DFT results

According to a mean-field microkinetic model on r²SCAN+rVV10//rev-vdW-DF2 (worse than guessing on published processes), three-step thermal ALD of Rh on the Rh(111) surface with sequential Rh(CH2CHCH2)(CO)2, O3 and H2 exposures (doses: 10 Pa for 2 s then 100 Pa for 10 s then 100 Pa for 10 s, with 5 s purges) (remark: this model missed its lab check; the model has no sink for the precursor's carbon, so any that stays limits growth; the slab's lower magnetic state isn't used; unlimited, CVD-like growth from an endless supply of gas, with solid C favoured) has a net GPC (Rh, 300 °C) of 10 atoms/nm² and a net GPC (Rh, 400 °C) of 220 atoms/nm².